Calculated properties

GaY$_3$S$_6$ in Cmc2$_1$ | DFT-r2SCAN | incompressibility: 69 GPa
ZnCuAgGeTe$_4$ in I-4 | r2SCAN+rVV10 | incompressibility: 53 GPa
GaSe$_2$ in P2$_1$/c | r2SCAN+rVV10 | incompressibility: 20 GPa
SnZr$_3$O$_8$ in P-43m | DFT-r2SCAN | incompressibility: 224 GPa
CdLiNaO$_2$ in P3m1 | DFT-r2SCAN | incompressibility: 77 GPa
Cu2Al2Te3S in C2 | r2SCAN+rVV10 | incompressibility: 65 GPa
Mg2Sn2As3P in C2 | r2SCAN+rVV10 | incompressibility: 57 GPa
HgAg$_2$GeSe$_4$ in I-42m | DFT-r2SCAN | incompressibility: 49 GPa